Calculations on Cr₂Te₂O₇ (Imma) with PBE+U yield a heat of formation of -1.52 eV atom⁻¹.
Calculations on W₃PtS₅Se₃ (P3m1) with DFT (r2SCAN) (remark: doubtful: it includes the strain energy of another functional's geometry) yield a heat of formation of -0.53 eV atom⁻¹.